Calculated properties

When the decomposition of surface-bound NH3 to surface-bound NH2 and H on Mo(321) with 2.7 coadsorbed CH2CHCH2 per nm² (lateral cell area: 1.11 nm²) is calculated with harmonic transition-state theory on rev-vdW-DF2 (remark: this method missed its lab check on clean surfaces' barriers; any barrier to entering the layer is left out), the decadic logarithm of the reactive sticking coefficient at 300 °C in the absence of blocking by the layer is -0.5. When the conversion of adsorbed Ru(acac)3 into adsorbed Ru(CH3C(O)CHC(CH2)O)(acac)2 plus adsorbed H on Ru(10-15) covered beforehand with 4.1 CH3 per nm² (1.69 nm² cell, acac: acetylacetonate) is calculated with harmonic transition-state theory on rev-vdW-DF2 (remark: this method missed its lab check on clean surfaces' barriers; any barrier to entering the layer is left out; may be too fast, as any rise to the separated fragments isn't counted), the decadic logarithm of the reactive sticking coefficient at 300 °C in the absence of blocking by the layer is 0.0. We ran harmonic transition-state theory on rev-vdW-DF2 on the decomposition of surface-bound (CH3)3CNH2 to surface-bound CH3C(CH2)(CH3)NH2 and H on Ir(111) with 2.9 coadsorbed CH2CHCH2 per nm² (lateral cell area: 1.03 nm²) (remark: this method missed its lab check on clean surfaces' barriers; any barrier to entering the layer is left out; may be too fast, as any rise to the separated fragments isn't counted) and found that its decadic logarithm of the reactive sticking coefficient at 300 °C in the absence of blocking by the layer is -1.4. We ran harmonic transition-state theory on optB88-vdW//rev-vdW-DF2 on the dissociation of adsorbed RhF6 into adsorbed RhF5 and F on H-precovered Rh(111) (9.9 H atoms per nm²) (lateral cell area: 1.01 nm²) (remark: the same calculation in rev-vdW-DF2 missed its lab check on clean surfaces' barriers; any barrier to entering the layer is left out; may be too fast, as any rise to the separated fragments isn't counted) and found that its decadic logarithm of the reactive sticking coefficient at 300 °C in the absence of blocking by the layer is 0.0.